Formula & Symmetry & Case & Functional & Remark & Uniaxial-strain ideal strength σ_ideal at the first Cauchy stress maximum [GPa] & Engineering tensile strain at peak stress [%] \\
\hline
C & Fd-3m & in uniaxial strain normal to (100), lateral lattice held & GGA-PBEsol & not checked against measurements; in r2SCAN an instability sets in before the peak & 228.0 & 39 \\